Computed values

| Formula | Case | Functional | Remark | Result |
|---|---|---|---|---|
| Ge(100)-(2×1):H, one H per surface dimer atom | reaction Ge-H* + Zr(NMe2)4 → Ge-Zr(NMe2)3* + HNMe2 (ligand exchange on a hydrogen-ended surface), 1.28 nm² cell | ωB97M-V//r2SCAN+rVV10 | not checked against measurements | energy of adsorption before reaction, with negative values for bound states -0.82 eV; reaction energy from separated reactants to separated products -0.58 eV; energy of the adsorbed products relative to the separated reactants, before desorption -1.09 eV; energy needed to release the adsorbed product into the gas phase 0.50 eV |
| dissociative electron attachment to Mg(OH)(hexafluoroacetylacetonate) in the gas phase, giving Mg(OH) + the hexafluoroacetylacetonate anion | hfac: hexafluoroacetylacetonato | PBE0-D3(BJ)//ωB97X-D3(BJ) | not checked against measurements | thermodynamic threshold energy at 0 K 1.24 eV |
| HF2⁻-induced splitting of Sc(OH)F(H2O)-OSc(OH)2(H2O) (Sc2O3 model cluster) at its Sc–O bond under aqueous conditions | 3 further explicit waters, etchant at 1 mol/L, a path on which the metal first binds the new group | r2SCAN-D4/SMD//B3LYP-D4 | this method missed its lab check; includes the metal's uptake of water; the metal may hold too few waters; forms with a further bridge, which can be much lower, were left out | reactant-complex free energy at 25 °C, referenced to the free reactants -81.7 kJ/mol; ΔG_TS1 relative to the sum of the isolated reactants (Sc–F bond making, T = 25 °C) -68.0 kJ/mol; free-energy change from the separated reactants to the third intermediate at 25 °C (scissile bond intact, incoming non-water group coordinated to the metal) -114.9 kJ/mol |
| N2H4 adsorbed on Ir(111) precovered with 2.9 CH2CHCH2 per nm² | 1.03 nm² cell | r2SCAN+rVV10//rev-vdW-DF2 | the same calculation in rev-vdW-DF2 missed its lab check on clean surfaces | E_ads (negative if bound) -1.33 eV; E_ads − E_ads(clean surface), positive if weaker 0.67 eV |
| amorphous In-Zn oxide (In:Zn = 1:3) | O atom (bonded to 2 In and 2 Zn at 2.01 to 2.28 Å), defect-free, quenched sample 5 | LAK on r2SCAN geometries | such values missed their lab check; a learned potential made the glass | ¹⁷O NMR quadrupolar coupling parameter C_Q -1.53 MHz |
| AlH(CH3)2I(ads) → AlH(CH3)2(ads) + I(ads) on Al/Cu-terminated η2-CuAl(001) in the b < c < a axis setting | - | optB88-vdW//rev-vdW-DF2 | this method puts whole depositions too far uphill | ΔrE for separately adsorbed species -0.14 eV |
| O interstitial near the amorphous HfO2/amorphous In2O3 interface | 1.7 Å into the amorphous HfO2 from interface 2, bonded to 2 In + 1 O at charge +2, bonded to 2 Hf + 1 In at charge -2 | HISS | one site in one model; a metastable level in HSE06; includes a wider rearrangement of the stack; the defect moves or rebonds away from this site; not converged with the cell's size; the same calculation in HSE06 missed its lab check | Fermi level above the amorphous In2O3 VBM at which charge states -1 and -2 have equal formation energy 1.54 eV |
| Sc at the Σ13 (431)[-111] symmetric tilt grain boundary in bcc Mo | substituting for Mo 2.9 Å from the boundary plane, one solute atom per 1.01 nm² | r2SCAN | this method missed its lab check | E_seg relative to a substitutional site in bulk Mo (negative if bound) 0.15 eV |